Calculated properties

crystal & space group & case & theory & average volume per atom [Å³ per atom] \\
\hline
tetragonal Mn$_{4}$AgAl$_{5}$ & P4/mmm & - & DFT (PBEsol) & 13.3 \\
tetragonal SmNiRuGe$_{2}$ & I$\bar{4}$m2 & under an applied pressure of 3 GPa & DFT (PBEsol) & 16.6 \\
Cr8Ir & I4/mmm & +1.5% uniaxial strain along [001] & DFT (PBEsol) & 11.6 \\
tetragonal FeRh$_{4}$CuGa$_{2}$ & P4/mmm & - & PET-OMat-S (machine-learned potential) & 13.6 \\
WSSe & P-3m1 & - & r2SCAN+D3(BJ) & 19.2 \\
Y3HfZn2Al6 & R3m & - & PET-OMat-S (machine-learned potential) & 19.2 \\
rhombohedral Cu$_{3}$AuS$_{2}$ & R32 & +3% axial strain in the [0001] direction & SevenNet-l3i5 (machine-learned potential) & 20.0 \\
cubic PdPt$_{3}$Ga$_{8}$ & Pm$\bar{3}$m & - & SevenNet-l3i5 (machine-learned potential) & 18.1 \\